Calculated properties

Ag5Cu3 (space group C2/m), (100) slab, 4.5 Å film by DFT (r2SCAN) → nearest-neighbor distance averaged over all atoms 2.582 Å, slab thickness between the outermost nuclei 3.877 Å, shortest nearest-neighbor distance 2.421 Å
Mn6Rh5Pd (space group Cmmm), (010) surface, 19.1 Å film by DFT (PBEsol) → nearest-neighbor distance averaged over all atoms 2.566 Å, slab thickness between the outermost nuclei 17.10 Å, shortest nearest-neighbor distance 2.476 Å
Mg5Zn (space group P-6m2), (11-20) slab, 9.4 Å film by DFT (r2SCAN) → nearest-neighbor distance averaged over all atoms 2.890 Å, slab thickness between the outermost nuclei 7.890 Å, shortest nearest-neighbor distance 2.547 Å
Co3Pt5 (space group P4/mmm), (110) surface, 3.8 Å film by DFT (PBEsol) → nearest-neighbor distance averaged over all atoms 2.476 Å, slab thickness between the outermost nuclei 1.892 Å, shortest nearest-neighbor distance 2.442 Å
Pd2Te2SeS (space group P2_1), (100) slab, 18.3 Å film by DFT (PBEsol) → nearest-neighbor distance averaged over all atoms 2.437 Å, slab thickness between the outermost nuclei 17.77 Å, shortest nearest-neighbor distance 2.290 Å
Mg3Y3RhPd2 (space group P-62m), (10-10) slab, 19.0 Å film by DFT (r2SCAN) → nearest-neighbor distance averaged over all atoms 2.808 Å, slab thickness between the outermost nuclei 17.65 Å, shortest nearest-neighbor distance 2.683 Å
SrLaZn2Si2, (11-20) thin film, about 8 Å thick (on the ordered crystal's own axes), with Ce for the outermost La by DFT (PBEsol) → nearest-neighbor distance averaged over all atoms 2.639 Å, height difference Δz between the highest and lowest atoms 6.486 Å, shortest interatomic distance between a substituted site and the remainder of the film 2.993 Å
CaPtAl (space group Pbcm), (010) slab, 3.8 Å film by DFT (r2SCAN) → nearest-neighbor distance averaged over all atoms 2.535 Å, slab thickness between the outermost nuclei 2.515 Å, shortest nearest-neighbor distance 2.418 Å
V4Rh (space group C2/m), (010) slab, 8.3 Å film by DFT (r2SCAN) → nearest-neighbor distance averaged over all atoms 2.458 Å, slab thickness between the outermost nuclei 6.156 Å, shortest nearest-neighbor distance 2.444 Å
ordered W0.75Mo0.25 (space group I4/mmm), (100) slab, 11.1 Å film by DFT (r2SCAN) → nearest-neighbor distance averaged over all atoms 2.682 Å, slab thickness between the outermost nuclei 8.810 Å, shortest nearest-neighbor distance 2.659 Å
Au2Cu (space group I4/mmm), (001) surface, 11.0 Å film by DFT (r2SCAN) → nearest-neighbor distance averaged over all atoms 2.674 Å, slab thickness between the outermost nuclei 9.321 Å, shortest nearest-neighbor distance 2.664 Å
AgZnGa, (11-20) thin film, about 9 Å thick, with Cu for the outermost Ag by DFT (PBEsol) → nearest-neighbor distance averaged over all atoms 2.524 Å, height difference Δz between the highest and lowest atoms 7.380 Å, shortest interatomic distance between a substituted site and the remainder of the film 2.427 Å
Pd4AuSn (space group C2/m), (100) slab, 16.7 Å film by DFT (r2SCAN) → nearest-neighbor distance averaged over all atoms 2.757 Å, slab thickness between the outermost nuclei 15.23 Å, shortest nearest-neighbor distance 2.709 Å
Hf3TiIn (space group Cmcm), (001) slab, 4.4 Å film by DFT (r2SCAN) → nearest-neighbor distance averaged over all atoms 2.873 Å, slab thickness between the outermost nuclei 2.439 Å, shortest nearest-neighbor distance 2.661 Å
CsBrF6 (space group R-3m), (11-20) surface, 11.5 Å film by DFT (r2SCAN) → nearest-neighbor distance averaged over all atoms 2.041 Å, slab thickness between the outermost nuclei 11.43 Å, shortest nearest-neighbor distance 1.866 Å
La2Y4Sn3O2 (space group I4/mmm), (101) slab, 13.7 Å film by DFT (r2SCAN) → nearest-neighbor distance averaged over all atoms 2.619 Å, slab thickness between the outermost nuclei 13.09 Å, shortest nearest-neighbor distance 2.307 Å